Calculated properties

r2SCAN on HSE06 geometries gives a substitutional platinum impurity adjacent to a substitutional tin impurity in diamond cubic Si in #227 (charge -1, spin 1/2, about C1 symmetry, nucleus: Si with 4 Si at 2.31 to 2.36 Å, 3.88 Å from the atom with the most spin) (remark: sensitive to the k-mesh; the isotropic part lacks core polarization) a ²⁹Si isotropic hf coupling (Axx + Ayy + Azz)/3 of -32.5 MHz and a ²⁹Si anisotropic HFCC A_aniso (A∥ = A_iso + 2A_aniso) of -2.78 MHz. r2SCAN on HSE06 geometries gives hafnium substituting for indium adjacent to antisite zinc on the gallium sublattice in InGaZnO₄ in #10 (Ga and Zn ordered in rows, charge +1, spin 1/2, on the In site with 6 O at a mean 2.19 Å, about Cs symmetry, nucleus: Zn with 5 O at 1.96 to 2.20 Å, 2.05 Å from the atom with the most spin, mean of 2 alike) a ⁶⁷Zn electric quadrupole coupling e²qQ/h of 15.1 MHz and a Voronoi atomic spin population ρ of 0.004 electrons. rev-vdW-DF2 predicts that Co(CO)₃(NO)* ⟶ Co(CO)₂(NO)* + CO* on Co/Si-terminated CoSi(100) with a prior CO areal density of 3.4 per nm² (1.17 nm² cell) (remark: this method missed its lab check on clean surfaces' barriers; an adsorbed state may be short-lived; it may split as it lands; no saddle, as the path falls straight to the products; further bonds break past the saddle) has a proposed-path barrier height above the adsorbed initial state of 0.09 eV. transition-state theory with Eckart tunneling on r2SCAN-D4//ωB97X-D3(BJ) predicts that the protonolysis reaction Hf(OH)₃I(g) + H₂O(g) → Hf(OH)₄(g) + HI(g) (remark: the same calculation in ωB97M-V missed its lab check on rates) has a log10 k at 100 °C (high-pressure limit, k in cm³ molecule⁻¹ s⁻¹) of -14.9, a log10 k at 200 °C (high-pressure limit, k in cm³ molecule⁻¹ s⁻¹) of -14.5, a log10 k at 300 °C (high-pressure limit, k in cm³ molecule⁻¹ s⁻¹) of -14.2 and a log10 k at 400 °C (high-pressure limit, k in cm³ molecule⁻¹ s⁻¹) of -14.0.